Computed values

compound  space group  case  functional  remark  result
hydroxylated α-Al2O3(0001) with 15.3 bridging OH/nm²  -  reaction O-H* + O-AlMe2* → (O)2AlMe* + CH4 (later ligand exchange; following O-H* + AlMe3 → O-AlMe2* + CH4; the grafted Al is bonded to one O and one OH of the surface), cell cross-section 1.37 nm² parallel to the surface  r2SCAN+rVV10  -  Bader charge of the reacting O atom at the transition state -1.58 e; Bader charge of the reacting H atom at the transition state 0.48 e; Bader charge of the reacting Al atom at the transition state 2.51 e; Bader charge of the reacting C atom at the transition state -0.58 e
4H-carborundum  #186  Ni in an interstitial position (Ni_i)  r²SCAN  -  nearest-neighbour Ni–C distance, charge state +2 2.08 Å; nearest-neighbour Ni–C distance, charge state +1 1.94 Å
a free-standing (100) film of 6 cation layers cut from antipolar orthorhombic (Pbca) ZrO2  -  indexed on a 10.1 × 5.3 × 5.1 Å cell, with 2 HCl taken up on each face per 27 Å² cell  one-shot HSE06 on r2SCAN+rVV10 orbitals and geometries  not checked against measurements  E_surf (mean of both faces, relative to the crystal and free HCl at 0 K) -0.17 J m-2; formation energy relative to monoclinic P21/c bulk and gas-phase HCl at 0 K 6.6 meV per cation; ΔE_bulk of the parent phase relative to the m-phase (P21/c) 54.5 meV per cation; mean HCl uptake energy per molecule, relative to the adsorbate-free film (negative if downhill) -1.609 eV
amorphous In-Ga-Zn-O (In:Ga:Zn = 1:3:6)  -  Zn atom (bonded to 5 O at 2.01 to 2.16 Å) (the lower in coupling of 2 such), quenched sample no. 4, free of defects  r2SCAN with semicore states  such values missed their lab check; a learned potential made the glass  QCC C_Q for Zn-67 14.3 MHz
bare tungsten(110)  -  reaction MoO2(acac)2 → MoO(acac)2* + O* (MoO2(acac)2 = bis(acetylacetonato)dioxomolybdenum), cell footprint 1.48 nm²  rev-vdW-DF2//r2SCAN+rVV10  not checked against measurements; a structure isn't fully relaxed; other bonds change too  ΔE_rxn (separated reactants → adsorbed products, surface annealed) -6.20 eV
Ti3AlC–monoclinic HfO2–Ti3AlC junction with all three layers (001)-oriented  -  Al atom (bonded to 1 O at 1.83 Å and 8 Ti at 2.67 to 3.16 Å; bonded to the added O; 4.1 Å into the electrode from the electrode's outer plane) at interstitial O (4.1 Å into the electrode from the electrode's outer plane) in a stack  r²SCAN  one small model of the interface; the stack's own moments are left out  aluminum net charge from Bader partitioning of the ground-state density -0.50 e
dissociative electron attachment to gas-phase CH3Br yielding CH3⁻ + Br  -  -  CCSD(T)//ωB97X-D3(BJ)  not checked against measurements  reaction threshold energy from thermochemistry at 0 K 2.85 eV
(0001) face of bare cobalt  -  ordered monolayer of the thiol C4H10S (R-SH → RS* + ½ H2, R = butyl), 1-molecule cell, 4.76 molecules/nm²  BEEF-vdW on rev-vdW-DF2 geometries  not checked against measurements  reaction energy per molecule relative to the uncoated surface and gas-phase molecules (negative = favorable) -1.42 eV; bare-substrate work function 5.13 eV
chlorine–niobium neutral-atom pair in isolation  -  lowest electronic state found, unrestricted calculation  scalar-relativistic r2SCAN  -  N↑ − N↓ at 1.2 Å separation 4; N↑ − N↓ at 1.8 Å separation 4; N↑ − N↓ at 2 Å separation 4
Pca2_1 ZrO2:Sn with 3.12% Sn on the cation sublattice and 3.12% uncompensated O vacancies on the O sublattice  -  stress-free, one Zr31SnO62 SQS, monodomain, 1 = long axis, 3 = polarization direction with fluorite as the nonpolar reference  HSE  not checked against measurements  e33 piezoelectric coefficient -1.55 C m⁻²; e31 piezoelectric coefficient -2.17 C m⁻²; e32 piezoelectric coefficient -2.08 C m⁻²; e15 piezoelectric coefficient -0.44 C m⁻²; e24 piezoelectric coefficient 0.64 C m⁻²
NH2/NH-terminated amorphous Si3N4 (4.3 NH2/nm², 4.3 NH/nm²)  -  reaction N-H* + HfCp2Cl2 → N-Hf(C5H5)2Cl* + HCl (HfCp2Cl2 = dichlorobis(cyclopentadienyl)hafnium), cell footprint 1.16 nm²  ωB97M-V//r2SCAN+rVV10  not checked against measurements; its edge-sharing tetrahedra may be unusually reactive; one patch of a glass that a learned potential made; the slab has a lower form  ΔE, separated reactants → separated products 0.43 eV
water attack facilitated by H3PO4(aq) on the SiN_x model cluster Si(OH)2F-NHSiH3 with rupture of the Si–N bond  -  3 additional explicit water molecules, 1 M etchant, associative mechanism  PBE0-D3(BJ)/SMD//B3LYP-D4  this method missed its lab check  G_rel of the 4th TS (Si–N bond-breaking step, 25 °C, separated reactants as reference) 20.3 kJ mol⁻¹; Gibbs free energy of the product complex relative to the separated reactants at 25 °C -26.6 kJ mol⁻¹
(212) twin boundary of C11b-structured MoSi2  -  -  r2SCAN + Landauer transport  this method missed its lab check on pure metals' clean boundaries; sensitive to the cell, as the crystal has few channels  AR 12.5 fΩ m²; mean electron reflection probability 60.9 %; area-normalised Landauer conductance, G/A 0.04865 ×10¹⁵ S/m²
Mo (molybdenum)  #229  one carbon atom captured by a single vacancy, equilibrium vacancies, 1 bar CH4 + 1 bar H2, compound formation excluded  r²SCAN  not checked against measurements  common logarithm of the equilibrium C-to-host atom ratio in solid solution at 100 °C -45.3; common logarithm of the equilibrium C-to-host atom ratio in solid solution at 400 °C -22.4; common logarithm of the equilibrium C-to-host atom ratio in solid solution at 800 °C -11.5
zinc blende Ge0.5Si0.5  -  B on the Si site (BSi)  DD-RSH-CAM  this method missed its lab check  upper limit of the stable charge-state range 0.00 e; lowest charge state that is stable -1 e
gas-phase reaction Zr(nPr)(NMe2)3 → Zr(NMe2)3 + nPr  -  -  ωB97M(2)//PBE0-D3(BJ)  not checked against measurements  DH_298 (bond dissociation enthalpy) 292.8 kJ mol⁻¹
a-InGaZnO4 obtained at a quenching rate of 270 K ps⁻¹  -  O atom (bonded to 4 In; to 3 In without the defect; 3.70 Å from the defect) at an O vacancy holding one H (charge -1; as H on metal; the missing O was bonded to 1 In, 1 Ga and 2 Zn; nearest metals Zn at 1.8 Å, In at 2.0 Å, Ga at 2.2 Å, Zn at 2.3 Å and In at 3.4 Å)  HSE06 on r2SCAN geometries  such values missed their lab check; a learned potential made the glass; it may ionize in a larger cell; metals trap two of the electrons, and in HSE06 such forms are almost never as stable as charge +1; includes a lasting rearrangement of the glass  ¹⁷O NMR quadrupolar coupling parameter C_Q 4.39 MHz
bare Ru(0001)  -  reaction Hf(MeCp)2Me(OMe) → Hf(MeCp)2(OMe)* + Me* (Hf(MeCp)2Me(OMe) = methoxo(methyl)bis(methylcyclopentadienyl)hafnium) at a full inhibitor layer of butanal (bound by butanal → C4H7O* + ½ H2; 3.8 per nm²), 1.57 nm² cell  rev-vdW-DF2//r2SCAN+rVV10  not checked against measurements  transition-state energy relative to the separated reactants 0.97 eV; reaction barrier from the adsorbed state 1.68 eV; shift of the transition-state energy by the inhibitor, inhibited less uninhibited surface, each at its best site 2.18 eV
beta-gallium sesquioxide  -  Mg on the Ga site (MgGa), at the Ga site with 6 O neighbors (average distance 2.00 Å), spin moment 2 μB in the +1 charge state and 1 μB in the 0 charge state, with the 0 charge state in a metastable structure  DD-r2SCAN  such values missed their lab check  classical (Franck-Condon) emission energy for radiative electron capture at charge +1 3.11 eV
intermediate in the aqueous cleavage of the In-P bond of In(OH)2(H2O)-PH2 (a cluster model of InP) by water  -  4 further explicit waters, in pure water, hydrolysis; at this point: with the bond whole and no new group other than water on the metal  ωB97M-V/SMD//B3LYP-D4  -  Wiberg bond index of the In–P bond to the leaving group 0.43; IAO partial charge of the central In 1.48 e; IAO partial charge of the leaving phosphorus atom 0.19 e
WSi2 (tungsten silicide)  -  [1-11]-oriented step edge on the (110) face, C11b structure, unreconstructed, one layer high, from the vicinal (3 2 -1) surface with terraces 9.8 Å wide, lowest-energy edge termination in PBEsol at midway chemical potentials, whose least coordinated atom is Si with 5 neighbours, stoichiometric  RPBE on rescaled PBEsol geometries  the same calculation in r2SCAN+rVV10 missed its lab check  step formation energy E_step per unit cell along the step 273 meV; step energy per unit length 59.7 meV/Å
reaction Ir(EtCp)(cod)* → Ir(cyclo[C(CHCH3)CHCHCHCH])(cod)* + H* on Ir(111) precovered with 5.0 O per nm²  -  1.61 nm² cell, cod: 1,5-cyclooctadiene  harmonic transition-state theory on rev-vdW-DF2  this method missed its lab check on clean surfaces' barriers; any barrier to entering the layer is left out; may be too fast, as any rise to the separated fragments isn't counted  log10 of the unblocked reaction probability per gas-surface encounter at 300 °C (no blocking by the layer) -0.1
alpha-quartz SiO2  P3221  B on Si's site, charge 0, spin 1/2, about C1 symmetry, nucleus: Si with 4 O at 1.61 Å, 4.14 Å from the atom with the most spin  DD-PBE0 on HSE06 geometries  -  ∫(ρ↑ − ρ↓) dV over the atom's Voronoi cell 0.000 electrons
gas-phase dissociative ionization e⁻ + BMe2(OSiMe3) → BMe2 + OSiMe3⁺ (rearranged) + 2 e⁻  -  -  PBE0-D3(BJ)//ωB97X-D3(BJ)  not checked against measurements  reaction threshold energy from thermochemistry at 0 K 12.24 eV
pristine m-HfO2(-111)  -  ordered monolayer of the carboxylic acid C13H10O2 (R-COOH → RCOO* + H*, R = biphenyl-4-yl, H* on a surface anion), 1-molecule cell, 2.29 molecules/nm²  rev-vdW-DF2  this kind of calculation missed its lab check; such tilts were far too large  tilt angle of the tails relative to the surface normal 58 degrees
diamond cubic elemental silicon  -  pair made of Cl in an interstitial position and a Si vacancy (Cl_i–V_Si), total magnetic moment 0 μB for q = +1 and 1 μB for q = 0  DD-r2SCAN  may be a broken-symmetry spin state; such values missed their lab check  structural relaxation energy of the q = +1 state from the atomic positions of the q = 0 state 0.18 eV; dimensionless Huang–Rhys coupling constant S for the defect relaxing in charge state +1 from its charge 0 geometry 9.9; effective phonon energy at charge +1, +1/0 configuration coordinate 18 meV; structural relaxation energy of the q = 0 state from the atomic positions of the q = +1 state 0.15 eV; dimensionless Huang–Rhys coupling constant S for the defect relaxing in charge state 0 from its charge +1 geometry 8.0; effective phonon energy at charge 0, +1/0 configuration coordinate 18 meV
aqueous conversion of [Ce(C3H3O4)(OH)(H2O)6]²⁺ (square antiprismatic, singlet, ligand bound by 1 carboxyl O, protonated at carboxyl O) to [Ce(C3H3O4)(OH)(H2O)5]²⁺ (pentagonal bipyramidal, singlet, ligand bound by 1 carboxyl O, protonated at carboxyl O)  -  balanced by liquid water; ligand, in any protonation state: malonate  PBE0-D3(BJ)/SMD//B3LYP-D4 with no outer waters  not checked against measurements  standard Gibbs energy difference (products − reactants) at 25 °C 8.0 kJ mol⁻¹
Si2ON2 (disilicon dinitride oxide)  #36  Cu on the Si site (CuSi), best-case growth conditions for incorporation, μ_Cu = 0 eV and μ_Si = -1.69 eV with the elemental standard states as zero  r2SCAN with HSE06 band edges  an unsure finite-size correction; not checked against measurements  defect formation energy ΔHD,q (q = -3, EF = EV) 17.25 eV
bare Ru(0001) versus methylated amorphous SiO2 (a model of SiOCH), with 2.8 Si-CH3 and 1.4 OH per nm²  -  initial uptake of (ethylcyclopentadienyl)(pyrrolyl)ruthenium after the inhibitor (dimethylamino)trimethylsilane (100 Pa; a full layer wherever it stays), precursor gas at 10 Pa  transition-state theory on optB88-vdW//r2SCAN+rVV10 (no better than guessing on published processes)  r2SCAN+rVV10 missed its lab check on sticking probabilities; first steps on ideal surfaces, not a film's selectivity; one patch of a glass that a learned potential made; the limits are for a further step that takes 1 s or no time; the slab may have a lower form; this approach missed its lab check on selectivity; uptake on Ru(0001) is rough; uptake on SiOCH is rough  lower bound on log10 of the ratio of uptake rates, Ru(0001) to SiOCH, at 150 °C 11.7; lower bound on log10 of the ratio of uptake rates, Ru(0001) to SiOCH, at 250 °C 8.4; lower bound on log10 of the ratio of uptake rates, Ru(0001) to SiOCH, at 350 °C 6.2; upper bound on log10 of the uptake-rate ratio, Ru(0001) to SiOCH, at 150 °C 13.1; upper bound on log10 of the uptake-rate ratio, Ru(0001) to SiOCH, at 250 °C 9.6; upper bound on log10 of the uptake-rate ratio, Ru(0001) to SiOCH, at 350 °C 7.3
reaction Cu(CF3C(O)CC(CF3)O)(vtms)* → Cu(vtms)* + CF3C(O)CC(CF3)O* on Al-terminated θ-CuAl2(001)  -  vtms: vinyltrimethylsilane, SiC5H12  rev-vdW-DF2  -  Cu-O separation at the saddle point for the dissociating bond 2.86 Å; modulus of the imaginary harmonic frequency of the transition structure on a rigid slab 64 cm-1; Bader charge on the adsorbate in the transition state (net) -4.47 e; zero-point energy contribution to the forward activation barrier -0.02 eV
indium zinc oxide (amorphous, 1 In per 2 Zn)  -  Zn atom (bonded to 5 O at 1.96 to 2.32 Å), quenched sample no. 1, free of defects  LAK on r2SCAN geometries  such values missed their lab check; a learned potential made the glass  QCC C_Q for Zn-67 -20.1 MHz
SnLi  #10  relaxed using the r2SCAN functional, b the shortest axis and c the longest  r2SCAN with spin–orbit coupling + Boltzmann transport with a constant mean free path  the same calculation in r2SCAN missed its lab check; so anisotropic that a polycrystal's value can lie far from the mean  directional mean of the ordinary Hall coefficient for ωcτ ≪ 1 at 295 K (RH < 0 for electrons) 0.884 ×10⁻¹⁰ m³/C